Simulation summary

When the complex formed by a Be interstitial defect and Mn incorporated on the Ga sublattice in wurtzite gallium nitride (charge +1, spin 5/2, about Cs symmetry, nucleus: Ga with 4 N at 1.91 to 1.96 Å, 3.18 Å from the atom with the most spin, mean of 2 alike) is calculated with DFT-HSE06 (remark: the isotropic part lacks core polarization), the ⁶⁹Ga isotropic hyperfine coupling is 8.96 MHz and the ⁶⁹Ga anisotropic hyperfine parameter b (A∥ = a + 2b) is 0.81 MHz.